First-principles data

compound, method, EGB [J m-2], excess volume per unit grain boundary area [angstrom], specific resistance [fΩ m²]
Σ5(210) tilt GB of Cu, DFT (r2SCAN), 1.01, 0.339, 0.1409